Formula; Space group; System; Method; Remark; Conduction band minimum below the vacuum level [eV]
(010) Na₂MnCl₄ surface; No. 55; 5.9 Å thick; DFT-PBEsol; -; 3.28
3R-MoSe₂; -; free-standing 2D crystal, 4-layer slab; r²SCAN+rVV10; doubtful; 4.04
(001) YNbO₄ surface; No. 13; 10.5 Å thick; PBE0@PBE; -; 2.48
(112̄0) ScGaN₂ surface; No. 156; 6.7 Å thick; DFT (LDA); -; 2.56